Computed values

With DFT (r2SCAN), we obtain for polar orthorhombic (Pca21) Hf0.5Zr0.5O2 with N on 3.12% of the anion sites and compensating vacancies on 1.56% of the O sites (clamped to the polar phase's (001) plane at -2% biaxial strain, in its own lowest orientation, one quasi-random Hf16Zr16O61N2 cell) (remark: not checked against measurements) a total energy relative to the ferroelectric orthorhombic (Pca2_1) film of -25.6 meV per formula unit.
Calculations on non-polar orthorhombic (Pbcn) Hf0.5Zr0.5O2 with Ti on 12.5% of the cation sites (clamped to the polar phase's (001) plane at 0% biaxial strain, in its own lowest orientation, one quasi-random Hf14Zr14Ti4O64 cell) with HSE06 on r2SCAN+rVV10 geometries (remark: not checked against measurements) yield a total energy relative to the ferroelectric orthorhombic (Pca2_1) film of -1.3 meV per formula unit.
With HSE06 on r2SCAN+rVV10 geometries, we obtain for strontium-doped Hf0.5Zr0.5O2, antipolar orthorhombic phase (Pbca), 3.12% of cation sites doped, 1.56% of oxygen sites vacant as compensation (epitaxially strained to the (111) plane of the polar phase at -2% biaxial strain, in its own lowest-energy orientation, single Zr16Hf15SrO63 SQS) (remark: not checked against measurements) a total energy relative to the ferroelectric orthorhombic (Pca2_1) film of -19.9 meV per formula unit.
Calculations on barium-doped Hf0.5Zr0.5O2, antipolar orthorhombic phase (Pbca), 3.12% of cation sites doped, 1.56% of oxygen sites vacant as compensation (epitaxially strained to the (111) plane of the polar phase at +3% biaxial strain, in its own lowest-energy orientation, single Zr16Hf15BaO63 SQS) with DFT-PBEsol (remark: not checked against measurements) yield a total energy relative to the ferroelectric orthorhombic (Pca2_1) film of 2.4 meV per formula unit.
Calculations on monoclinic P21/c ZrO2 co-doped with Y (6.25%) and Nb (6.25%) on the cation sublattice (epitaxially strained to the (001) plane of the polar phase at +2% biaxial strain, in its own lowest-energy orientation, single Zr28Y2Nb2O64 SQS) with DFT-PBEsol (remark: not checked against measurements) yield a total energy relative to the ferroelectric orthorhombic (Pca2_1) film of -75.7 meV per formula unit.
Calculations on aluminum-doped Hf0.5Zr0.5O2, antipolar orthorhombic phase (Pbca), 12.5% of cation sites doped, 3.12% of oxygen sites vacant as compensation (epitaxially strained to the (001) plane of the polar phase at 0% biaxial strain, in its own lowest-energy orientation, single Hf14Zr14Al4O62 SQS) with r2SCAN+rVV10 (remark: not checked against measurements; a more distorted form of the stress-free polar phase is lower) yield a total energy relative to the ferroelectric orthorhombic (Pca2_1) film of -0.3 meV per formula unit.
Calculations on Y/Ta co-doped tetragonal HfO2 (P42/nmc) with 6.25% Y and 6.25% Ta on the cation sites (epitaxially strained to the (001) plane of the polar phase at 0% biaxial strain, in its own lowest-energy orientation, single Hf28Y2Ta2O64 SQS) with HSE06 on r2SCAN+rVV10 geometries (remark: the same calculation in r2SCAN+rVV10 missed its lab check; the tetragonal cell is distorted, and is tetragonal only on average) yield a total energy relative to the ferroelectric orthorhombic (Pca2_1) film of 54.5 meV per formula unit.
Calculations on monoclinic HfO2 (P21/c) alloyed with Ce at 12.5% of the metal sites (epitaxially strained to the (001) plane of the polar phase at -2% biaxial strain, in its own lowest-energy orientation, single Hf28Ce4O64 SQS) with DFT-PBEsol (remark: not checked against measurements; the monoclinic phase is strongly distorted) yield a total energy relative to the ferroelectric orthorhombic (Pca2_1) film of -16.1 meV per formula unit.